Calculated properties

gaseous GaBr3(NCMe)⁺, doublet, cation of: (acetonitrile)tribromogallium
functional: ωB97X-D3(BJ)
highest bromine atomic spin population (Hirshfeld): 0.50
Hirshfeld spin population on the acetonitrile ligand: 0.00

gaseous InBr3(OMe2)⁺, doublet, cation of: tribromo(dimethyl ether)indium
functional: ωB97X-D3(BJ)
highest bromine atomic spin population (Hirshfeld): 0.50
Hirshfeld spin population on the dimethyl ether ligand: 0.00

gaseous InBr2I⁺, doublet, cation of: dibromoiodoindium
functional: ωB97X-D3(BJ)
highest bromine atomic spin population (Hirshfeld): 0.33
Hirshfeld spin density on I: 0.67